DFT results

Formula  Space group  Theory  Mean bond length between the O site and its 3 nearest neighbours [angstrom]
In2ZnO2Se2  C2  HSE06  2.069